Computed values

At the r2SCAN meta-GGA level, a (12-32)-oriented Sc₇Se₆S surface [R-3, #148] shows a work function Φ of 3.0 eV.

At the G₀W₀@r2SCAN level, cubic ZrBaO₃ [Pm-3m, #221] shows a Nv*K* (holes, G_0W_0) of 4.2, a minimum directional hole effective mass (G₀W₀) of 1.96 mₑ, a G₀W₀ quasiparticle hole mass in the direction of largest mass of 1.96 mₑ, an assured hole complexity factor (G0W0) of 3.2 and an assured hole density-of-states effective mass (G0W0) of 3.79 mₑ.

At the DFT (PBEsol) level, Nb₂ON₂F [Cmmm, #65] (wavelength: 633, thickness: 10) shows a reflectance difference between polarizations at 633 nm of 7 points, a volume-normalized absorption cross-section of a small spherical particle in water, averaged over λ = 400–700 nm of 10.0 μm² per μm³, a volume-normalized absorption cross-section of a small spherical particle in water, averaged over λ = 700–1350 nm of 20.6 μm² per μm³ and an imaginary part of the interband dielectric function averaged over 800–2500 nm of 5.8.

At the r2SCAN meta-GGA level, the (01-12) facet of Ba-Ca-Mg-Bi compound BaCaMg₄Bi₄ [P-3m1, #164] shows an ionization potential of 3.9 eV.